DFT results

Within DFT (LDA), Mo2SSe3 (P-3m1, No. 164) (+1.5% equibiaxial strain in (0001), other strain components zero) is found to have an electron effective mass m* of 0.65 mₑ.
Ga4P3As (Amm2) was studied in DFT (r2SCAN) (remark: doubtful), where its electron effective mass m* equals 0.24 mₑ.
Within DFT (PBE), GeSi2O6 (C222, No. 21) (pressurized to 12 GPa) is found to have an electron effective mass m* of 0.57 mₑ.
Within optB88-vdW, Ge4SSe2Te (Pm) (remark: doubtful) is found to have an electron effective mass m* of 0.24 mₑ.
Within DFT (LDA), Mg3ZnS4 (C2/m) (-1.2% biaxial strain in the (010) plane) is found to have an electron effective mass m* of 0.31 mₑ.
Within DFT (PBEsol), Pb2SiSe4 (P21/c, No. 14) ((001)-plane biaxial strain: +0.75%) is found to have an electron effective mass m* of 0.42 mₑ.
Within DFT (PBEsol), Sr2ZrTiO6 (P4/mmm) (at 12 GPa) is found to have an electron effective mass m* of 0.54 mₑ.
Within DFT (PBE), Zn2SeTe (P3m1) (-3.6% uniaxial strain along [0001]) is found to have an electron effective mass m* of 0.09 mₑ.
MgCo7O8 (magnesium cobalt oxide) (P3m1, No. 156) was studied in LDA+U (remark: not the ground state), where its electron effective mass m* equals 0.20 mₑ.
AuCu7O4 (P2/m) was studied in DFT (PBEsol), where its electron effective mass m* equals 1.76 mₑ.
Within DFT (PBEsol), Ba2TiSnO6 (barium titanium tin oxide) (Pmm2, No. 25) (+1% equibiaxial strain in (010), other strain components zero) is found to have an electron effective mass m* of 0.37 mₑ.
Within DFT (PBEsol), In2AlGaP2As2 (Fmm2, No. 42) is found to have an electron effective mass m* of 0.07 mₑ.
MgZn2O3 (magnesium zinc oxide) (C2/m, No. 12) ((001)-plane biaxial strain: -1.5%) was studied in DFT (PBEsol), where its electron effective mass m* equals 0.24 mₑ.
Ge2SiN4 (Cc, No. 9) was studied in DFT (PBEsol), where its electron effective mass m* equals 0.30 mₑ.
AlB7N8 (P-6m2) (at 6 GPa) was studied in optB88-vdW, where its electron effective mass m* equals 0.46 mₑ.
Within DFT (PBE), Sn4SSe7 (C2) is found to have an electron effective mass m* of 0.29 mₑ.
HfZrN2O (Cm, No. 8) ((010)-plane biaxial strain: +4.5%) was studied in DFT (r2SCAN) (remark: doubtful: the k-points may have missed a band edge, or a crossing of bands), where its electron effective mass m* equals 3.54 mₑ.
Pb2ZrTiO6 (lead zirconium titanium oxide) (P4/mmm, No. 123) was studied in PBE+rVV10L+U, where its electron effective mass m* equals 0.28 mₑ.
Within PW91, cubic perovskite LaAlO3 (+2.4% equibiaxial strain in (001), other strain components zero) is found to have an electron effective mass m* of 0.58 mₑ.
Within GFN1-xTB (tight binding), a two-dimensional (2D) nanosheet of Mo2S3Se (uniaxial strain εxx = +1.5%, x ∥ shortest lattice vector) is found to have an electron effective mass m* of 0.54 mₑ.
SnGeO4 (Pnc2, No. 30) was studied in SCAN, where its electron effective mass m* equals 0.20 mₑ.
Within GLLB-SC, lambda-Ta2O5 (pressurized to 10 GPa) is found to have an electron effective mass m* of 0.70 mₑ.
Within DFT (LDA), Cs2MnSe2 (cesium manganese selenide) (Ibam, No. 72) (constrained to the Cs2MnTe2 lattice) is found to have an electron effective mass m* of 0.20 mₑ.
GeSi7 (R3m) (+1.6% biaxial strain in the (0001) plane, other dimensions held) was studied in GFN1-xTB (tight binding), where its electron effective mass m* equals 0.32 mₑ.